Task: estimate the scalar-relativistic r2SCAN result for an isolated pair of neutral Ar and Ta atoms (lowest electronic state found, relative to the separate atoms) (remark: not checked against measurements).
Answer: V(r = 0.7 Å) 574.5 eV, V(r = 0.8 Å) 352.0 eV and V(r = 0.9 Å) 219.6 eV

Task: estimate the DFT-LDA result for polar o-HfO2 co-doped with cation-site Gd (6.25%) and anion-site F (3.12%) (fully relaxed (zero stress), one Hf30Gd2O62F2 SQS realization, single ferroelectric domain, Voigt axes 1 ∥ long lattice vector and 3 ∥ P counted from fluorite) (remark: not checked against measurements).
Answer: e33 -1.41 C/m², e31 -1.22 C/m², e32 -1.28 C/m², e15 -0.14 C/m² and e24 0.73 C/m²

Task: estimate the a collision-limit estimate on ωB97M-V//PBE0-D3(BJ) result for the gas-phase reaction Re(CF3)(CO)5 → Re(CO)5 + CF3 (remark: not checked against measurements).
Answer: log10 of the upper-bound first-order rate constant (s⁻¹) in the high-pressure limit at 200 °C -14.0, log10 of the upper-bound first-order rate constant (s⁻¹) in the high-pressure limit at 300 °C -8.3 and log10 of the upper-bound first-order rate constant (s⁻¹) in the high-pressure limit at 400 °C -4.3

Q: What does HSE06+D3(BJ)//r2SCAN+rVV10 give for a 6-atom W cluster on monolayer h-BN (lowest form found, unreacted with the surface) (remark: the same calculation in r2SCAN+rVV10 missed its lab check; the program warned about an electronic state)?
A: The cluster binding energy per atom vs. separated adatoms on the surface (positive = bound) is 3.89 eV, the mean adsorption energy per atom relative to free atoms (positive = exothermic) is 4.33 eV and the dissociation energy into adsorbed 4-atom and 2-atom clusters is 7.60 eV.